formula & system & functional & remark & core-level Mo 3d5/2 binding energy (from the Fermi level, calibrated to one measured line) [eV] & core-level Mo 3d5/2 binding-energy shift (relative to the substrate's own line) [eV] & initial-state part of the Mo 3d5/2 shift (relative to the substrate's own line) [eV] & final-state (screening) part of the Mo 3d5/2 shift (relative to the substrate's own line) [eV] \\
\hline
Mo(110) surface with a 1/2 ML (2×1) oxygen overlayer in threefold sites & surface Mo atom (bonded to 2 O, H and 10 Mo; 1.1 Å below the adsorbate-free surface's top heavy atom; one of 2 alike) beside reacted AsH3 (split into AsH (on Mo) and 2 × H (on Mo)), coverage 0.89 per nm² & r2SCAN ΔSCF on r2SCAN+rVV10 geometries & its lab check passed, but had no case like this; other products may be lower & 228.35 & 0.46 & 0.54 & -0.08 \\